{"compound": "initially bare α-quartz SiO2(0001), closed by siloxane bridges, after replacing 2.8 O per nm² by S", "system": "1.44 nm² cell", "method": "RPBE//r2SCAN+rVV10", "vacuum potential energy step change from the unmodified surface, relative to the deep-slab potential [eV]": -0.09}
{"compound": "rutile SnO2", "system": "Fe(Sn), defect conc. 1E20/cm3, q = -1, 5 unpaired e⁻, excl. free-carrier scattering", "method": "r2SCAN + T-matrix and Boltzmann transport", "remark": "this method missed its lab check on dopants that give free carriers; the defect's scattering is probably a little low; leaves out scattering by the defect's spin or reorientation", "average rate of phonon scattering by defects at 1.5 THz [ns⁻¹]": 0.37, "average rate of phonon scattering by defects at 2 THz [ns⁻¹]": 1.1, "average rate of phonon scattering by defects at 3 THz [ns⁻¹]": 7.3, "average rate of phonon scattering by defects at 4 THz [ns⁻¹]": 25, "average rate of phonon scattering by defects at 6 THz [ns⁻¹]": 16, "average rate of phonon scattering by defects at 8 THz [ns⁻¹]": 20}
{"compound": "anatase TiO2", "space_group": "I41/amd", "system": "vanadium (V, which isn't a vacancy) on Ti's site, charge 0, spin 1/2, about Cs symmetry, nucleus: O with 2 Ti at 1.88 to 1.90 Å and 1 V at 2.08 Å, 2.08 Å from the atom with the most spin", "method": "r2SCAN on HSE06 geometries", "oxygen-17 quadrupole coupling constant (QCC) [MHz]": 1.38, "N↑ − N↓ in the atom's Voronoi cell [electrons]": 0.015}
{"compound": "bromine-modified germanium (100) (starting surface: clean, p(2×2) asymmetric dimers, amount added: 1.6 atoms/nm²)", "system": "recoil ejection of GeBr from the surface, single trajectory, recoil energy 6.775 eV, whole GeBr group kicked along the outward surface normal, 3 Ge–Ge bonds to the surface, group's Ge atom 2.18 Å below the topmost atom, 1.28 nm² cell, 0 K", "method": "r2SCAN molecular dynamics", "out-of-plane translational kinetic energy of the GeBr group at time 20.48 fs [eV]": 5.86, "out-of-plane translational kinetic energy of the GeBr group at time 39.89 fs [eV]": 4.32, "out-of-plane translational kinetic energy of the GeBr group at time 61.03 fs [eV]": 3.18, "out-of-plane translational kinetic energy of the GeBr group at time 89.19 fs [eV]": 2.30, "out-of-plane translational kinetic energy of the GeBr group at time 120 fs [eV]": 1.58, "out-of-plane translational kinetic energy of the GeBr group at time 158.44 fs [eV]": 0.93}
{"compound": "amorphous Ga-Zn oxide (Ga:Zn = 1:2)", "system": "O atom (bonded to 1 Ga and 2 Zn; 3.53 Å from the defect) at interstitial H (charge -1; as a hydroxyl; nearest metals Ga at 2.4 Å, Zn at 2.5 Å, Zn at 2.5 Å, Zn at 2.7 Å and Zn at 2.7 Å)", "method": "HSE06 on r2SCAN geometries", "remark": "such values missed their lab check; a learned potential made the glass; metals trap two of the electrons, and in HSE06 such forms are almost never as stable as charge +1; includes a lasting rearrangement of the glass", "NQCC C_Q for ¹⁷O [MHz]": 4.18}
{"compound": "Pd2Si", "space_group": "P-62m", "system": "La migration by the vacancy mechanism, on Pd's site, paired with a vacancy of Pd", "method": "optB86b-vdW on r2SCAN geometries", "remark": "not checked against measurements; the whole cell distorts, so it may depend on the cell's size; activation energies built on it missed their lab check", "activation energy for migration within the (001) plane [eV]": 1.43, "upper bound on the migration barrier for three-dimensional diffusion [eV]": 2.50, "energy of the highest solute–vacancy exchange transition state above the lowest-energy solute–vacancy pair [eV]": 1.30}
{"compound": "otherwise bare InN(10-10)", "system": "reaction CH3* + H* → CH2* + H2(g) (elimination from an adsorbed fragment; the group's H leaves with the other site's H, and its C atom bonds to that site) at two bonded surface atoms (In-CH3 and N-H), 1.61 nm² supercell", "method": "RPBE//r2SCAN+rVV10", "remark": "not checked against measurements; other bonds change too", "overall reaction energy, products separated [eV]": 1.73, "energy of reaction to the adsorbed products (desorption not included) [eV]": 1.78, "energy of desorption of the gaseous product [eV]": -0.05}
{"compound": "short-circuited Ru(0001)/HfO2(111)/Ru(0001) capacitor with a polar Pca2_1 film", "system": "6 cation planes thick, hcp Ru strained to fit the film, abrupt single-domain model, polarization counted from cubic fluorite, with 1/2 O added and 1/2 H added for each outermost cation at its top interface", "method": "PBEsol on r2SCAN+rVV10 geometries", "remark": "not checked against measurements", "ferroelectric modulation of the two-interface mean electron barrier (P↑ minus P↓) [eV]": -0.16, "net energy change on reversing the polarization from down to up [J m⁻²]": -0.24}
{"compound": "polar orthorhombic (Pca21) HfO2 with Y on 9.38% of the cation sites and V on 9.38% of the cation sites", "system": "stress-free, one quasi-random Hf26Y3V3O64 cell, uniform polarization reversal with the polar and spacer layers swapping roles", "method": "r2SCAN+rVV10", "remark": "this method missed its lab check; another path to the same state is lower; real films switch at far lower fields", "intrinsic coercive field from the maximum slope of the switching path, forward [MV/cm]": 9.9, "Ec (intrinsic, max. path slope, backward) [MV/cm]": 7.7}
{"compound": "amorphous In-Ga oxide (In:Ga = 2:1)", "system": "O atom (of a hydroxyl; neighbours In at 2.17 Å (which has 6 O), In at 2.19 Å (6 O), In at 2.24 Å (6 O); H at 1.013 Å; 1.01 Å from the defect) at interstitial H (charge +1; as a hydroxyl; nearest metals In at 2.4 Å, In at 2.6 Å, In at 2.7 Å, In at 2.7 Å and Ga at 2.9 Å)", "method": "r2SCAN with a full core hole", "remark": "such values missed their lab check; a learned potential made the glass", "O K-edge onset energy relative to that of the same atom in the defect-free cell [eV]": 2.01, "O K-edge XAS spectral centroid relative to that of the same atom in the absence of the defect [eV]": 1.07}
{"compound": "amorphous indium gallium oxide with an atomic In:Ga ratio of 1:1", "system": "O atom (of a hydroxyl; neighbours Ga at 1.92 Å (which has 4 O), Ga at 1.98 Å (4 O); H at 0.977 Å; 0.98 Å from the defect) at interstitial H (charge +1; as a hydroxyl; nearest metals Ga at 2.4 Å, Ga at 2.5 Å, Ga at 2.5 Å, Ga at 2.6 Å and In at 3.2 Å)", "method": "LAK with a full core hole on r2SCAN geometries", "remark": "such values missed their lab check; a learned potential made the glass", "O K-edge onset energy relative to that of the same atom in the defect-free cell [eV]": 1.69, "O K-edge XAS spectral centroid relative to that of the same atom in the absence of the defect [eV]": 0.95}
{"compound": "4H-SiC", "system": "V(Si)–Sc(Si) pair, Si(k) and Si(k) sites, total magnetization 2 μ_B (q = -1) and 3 μ_B (q = -2), metastable structure at q = -2", "method": "HSE06 + one-dimensional multiphonon theory", "remark": "the same atoms are lower as another defect; the spin is unsure; a lower electronic state was found; the pair isn't bound at some charges; the carrier changes its orbital on the way; one vibration describes it poorly; from an extrapolated curve; such values missed their lab check badly, and real capture can be far faster", "direct multiphonon electron capture cross-section at room temperature, charge state -1 [cm²]": 1.2e-19, "direct multiphonon electron capture cross-section at 150 K, charge state -1 [cm²]": 1.6e-21, "direct multiphonon electron capture cross-section at 450 K, charge state -1 [cm²]": 6.7e-19, "direct multiphonon rate coefficient for electron capture at room temperature into the defect with initial charge q = -1 [cm³/s]": 2.3e-12, "Eσ for electron capture near 300 K, initial charge state q = -1 [eV]": 0.13}
{"compound": "α-Al2O3", "space_group": "R-3c", "system": "interstitial Ni, net spin 1 μB at charge +1 and 0 μB at charge 0", "method": "DD-r2SCAN + one-dimensional multiphonon theory with HSE06 coupling", "remark": "one vibration describes it poorly; the carrier changes its orbital on the way; from an extrapolated curve; near or past the s-wave limit, so it only shows fast capture; such values missed their lab check badly, and real capture can be far faster", "direct multiphonon electron capture cross-section at room temperature, charge state +1 [cm²]": 3.7e-12}
{"compound": "vapor-phase conversion of RhCl3 into RhH(SH)Cl3 via H2S oxidative addition", "method": "CCSD(T)//ωB97X-D3(BJ)", "remark": "the same calculation in ωB97M-V missed its lab check on transition metals' reaction enthalpies; a ground state's spin is unsure; a species has a lower, rearranged form", "molar reaction enthalpy ΔrH at T = 298 K [kJ/mol]": 0.6}
{"compound": "GaN(10-10):F,H (one F per top Ga, one H per top N) + 1.0 HF nm⁻²", "system": "0.99 nm² supercell", "method": "HSE06//r2SCAN+rVV10", "valence band edge of the top half of the slab, referenced to the vacuum level [eV]": -8.75, "LUMO level of the upper half of the slab relative to vacuum [eV]": -4.90}
{"compound": "amorphous gallium zinc oxide with an atomic Ga:Zn ratio of 5:1", "system": "O atom (neighbours Ga at 1.81 Å (which has 4 O), Ga at 1.90 Å (4 O), Zn at 1.93 Å (3 O); 2.77 Å from the defect) at an O vacancy holding one H (charge +1; as H on metal; the missing O was bonded to 2 Ga and 1 Zn; nearest metals Ga at 1.6 Å, Zn at 2.3 Å, Ga at 2.8 Å, Ga at 2.8 Å and Ga at 3.2 Å)", "method": "r2SCAN", "remark": "not checked against measurements; a learned potential made the glass; without the cell's charged background, about 0.2 eV higher per unit of positive charge; with the core hole its sign may differ", "initial-state contribution to the O 1s binding energy shift from the average over O atoms in the defect-free film [eV]": 0.61, "initial-state ΔBE(O 1s) vs. the same atom without the defect [eV]": 0.51}
{"compound": "W(001)/Pca2_1-Hf0.5Zr0.5O2(001)/W(001) junction in short circuit", "system": "8 cation layers, ordered cation arrangement, mismatch taken up by straining the bcc W, abrupt interfaces, no domain walls, P = 0 taken at cubic fluorite", "method": "r2SCAN+rVV10", "remark": "not checked against measurements; the electrode is strained by up to 5.2%", "internal electric field along the film normal (positive along the polarization) [MV/cm]": 1.7}
{"compound": "bilayer of PtSSe (S-Pt-Se from the bottom) on GaS midway between AbbA BcA and AbbA CaB stacking", "system": "stacking order: bottom → top, anions: uppercase, in-plane lattices: strained to match", "method": "HSE06-D3(BJ) on r2SCAN+rVV10 geometries", "remark": "not checked against measurements; sensitive to the layer spacing, which this method didn't relax", "stacking energy relative to AbbA BcA [meV per unit cell]": 31.04}
{"compound": "reaction AlH3(N(CH3)3)* → AlH3* + N(CH3)3* on Ir(111) precovered with 3.1 acac per nm²", "system": "1.61 nm² cell, acac: acetylacetonate", "method": "harmonic transition-state theory on r2SCAN+rVV10//rev-vdW-DF2", "remark": "the same calculation in rev-vdW-DF2 missed its lab check on clean surfaces' barriers; a bond is so stretched that an adsorbate may be little more than its pieces; the layer rearranges into a higher form than its reference, and a lower one may exist; an adsorbed state may be short-lived; it may split as it lands; the layer has a lower arrangement that the search missed; the barrier may be far too high, as the path may not begin at the reactant's lowest pose; the search may have missed a lower arrangement of the layer; only an estimate, as no saddle converged; may be too fast, as any rise to the separated fragments isn't counted", "log₁₀ of the forward rate constant kf (s⁻¹) at 200 °C": -3.5, "log₁₀ of the forward rate constant kf (s⁻¹) at 300 °C": -0.4, "log₁₀ of the forward rate constant kf (s⁻¹) at 400 °C": 1.8}
{"compound": "a Si vacancy near the interface of SiO2 on 4H-SiC(11-20)", "system": "2.3 Å into the 4H-SiC from interface 1, at a site bonded to 4 C", "method": "TASK", "remark": "one site in one model; the defect moves or rebonds away from this site; its rebonding leaves an atom further out short of a bond; a broken-symmetry spin state; the same calculation in HSE06 missed its lab check", "defect level (+1/0) above EV of 4H-SiC [eV]": 1.69}
{"compound": "amorphous InGaZnO_x (In/Ga/Zn molar ratio 1/3/6)", "system": "Zn atom (bonded to 4 O and 1 H; to 4 O without the defect; 1.90 Å from the defect) at interstitial H (charge -1; as H on metal; nearest metals In at 1.8 Å, Zn at 1.9 Å, Zn at 2.5 Å, Zn at 3.0 Å and Zn at 3.0 Å)", "method": "r2SCAN", "remark": "such values missed their lab check; a learned potential made the glass; usually not the lowest form at this charge", "C_Q (e²qQ/h) of ⁶⁷Zn [MHz]": 15.1, "quadrupolar asymmetry parameter ηQ": 0.60}
{"compound": "the reaction WOCl4* → WCl4* + O* on Si-terminated tetragonal WSi2(112) precovered with 4.8 CH3 per nm²", "system": "1.24 nm² cell", "method": "rev-vdW-DF2", "TS W···O distance (bond cleavage) [Å]": 2.84, "ν_imag of the transition state (magnitude, slab frozen) [cm⁻¹]": 31, "net Bader charge on the adsorbate in the activated complex [e]": -1.67, "zero-point vibrational energy correction to the forward reaction barrier [eV]": -0.01}
{"compound": "amorphous indium gallium oxide with an atomic In:Ga ratio of 1:2", "system": "O atom (bonded to 1 In and 2 Ga; 2.81 Å from the defect) at an O vacancy holding one H (charge -1; as H on metal; the missing O was bonded to 3 Ga; nearest metals Ga at 1.9 Å, Ga at 2.1 Å, Ga at 2.4 Å, Ga at 2.7 Å and Ga at 3.4 Å)", "method": "HSE06 on r2SCAN geometries", "remark": "such values missed their lab check; a learned potential made the glass; it may ionize in a larger cell; metals trap two of the electrons, and in HSE06 such forms are almost never as stable as charge +1", "NQCC C_Q for ¹⁷O [MHz]": 5.52}
{"compound": "Si3Ge (space group P-4m2) in which Tl replaces 2.08% of the Si atoms (7.5×10²⁰ cm⁻³)", "system": "ordered alloy, neutral dopant supercell, mm2 site bonded to 2 Si and 2 Ge, cell not relaxed after doping (undoped r2SCAN lattice), no spin-orbit", "method": "r2SCAN", "remark": "the same calculation in HSE06 missed its lab check; another form is close in energy, and other methods may prefer it", "calculated band-gap change ΔEg for jellium hole doping of the pure host to the same carrier concentration [eV]": 0.016, "optical effective mass m*_opt of the dopant-free host with as many holes and a uniform neutralizing background [m0]": 0.345, "unscreened intraband plasma energy ħω_p of the undoped host cell charged with an equal number of holes in jellium [eV]": 1.74}